First-principles data

rev-vdW-DF2 gives the reaction Ir(C2H4)(Cp)* → Ir(Cp)* + C2H4* on Ir(100) (remark: close to its periodic image, so may depend on the cell's size) a Ir-C distance in the transition state (breaking bond) of 2.80 Å, a magnitude of the transition state's imaginary frequency (rigid slab) of 194 cm-1, a net Bader charge on the adsorbate in the transition state of -0.46 e and a zero-point correction to the forward barrier of -0.12 eV.